First-principles data

| crystal | symmetry | case | method | mean atomic volume [Å^3/atom] |
|---|---|---|---|---|
| WTiS4 | Imma | 10 GPa | PET-MAD-S 1.6 (machine-learned potential) | 16.4 |